First-principles data

| Formula | Symmetry | Method | Result |
|---|---|---|---|
| Sr2Pt2Au | Immm, no. 71 | linear response in r2SCAN | EPC constant λ calculated with r2SCAN 0.28 |
| LuS2 | C2/m, no. 12 | hybrid DFT (HSE06) | calculated Eg^dir 2.92 eV |